Simulation summary

| formula | system | method | remark | total binding energy of the two coadsorbed reactants relative to the free molecules and surface (negative if bound) [eV] |
|---|---|---|---|---|
| (101) surface of α-cristobalite SiO2 with a single-silanol density of 4.9 nm⁻² | etch step (*O)3SiF + HCl(g) + NH3(g) → (*O)2SiClF + *OH + NH3(g) (HCl breaking the Si-O back bond, with NH3 as the proton's relay), 1.63 nm² surface cell | HSE06-D3(BJ)//r2SCAN+rVV10 with a ωB97M-V cluster correction | not checked against measurements; a proton is already shared or passed in the adsorbed state | -1.93 |